Calculated properties

r²SCAN ΔSCF on r²SCAN+rVV10 geometries predicts that a surface Mo atom (bonded to 10 Mo, and to 2 C and O of the adsorbate; 0.3 Å above the adsorbate-free surface's top heavy atom) beside the adsorbed product of the step W(CO)5* → W(CO)4* + CO* (earlier: W(CO)6 dissociates at its bond to CO) on pristine Mo(110) (coverage 0.89 × 10¹⁴ cm⁻²) (remark: its lab check passed, but had no case like this; the product may have lower forms) has a Mo 3d5/2 BE (vs. E_F, one-point calibration to experiment) of 228.18 eV, a ΔBE(Mo 3d5/2) vs. the substrate peak of 0.28 eV, an initial-state contribution to the Mo 3d5/2 core-level shift relative to the substrate peak of 0.30 eV and a Mo 3d5/2 XPS shift due to final-state effects, measured from the substrate's own peak of -0.02 eV. HSE06 ΔSCF on r²SCAN+rVV10 geometries gives a Mo atom (in Cl2HMoO2; bonded to 2 O and 2 Cl, and to O of the surface) of the adsorbed product of the step O-MoOCl3* + H2O → O-MoOCl2(OH)* + HCl (earlier: MoOCl4 binds at O-H and loses Cl as HCl) on α-cristobalite SiO₂(101) with 4.9 Q³ silanols/nm² (coverage 0.61 × 10¹⁴ cm⁻²) (remark: its lab check passed, but had no case like this; its calibration, in a metal, may not carry over; the product may have lower forms; less sure, as electrons probably drifted into a level that the hole pulls down; functionals disagree widely; less sure for a transition metal in a compound) a Mo 3d5/2 BE (vs. E_vac of the adsorbate-free surface, one-point calibration to experiment) of 239.90 eV.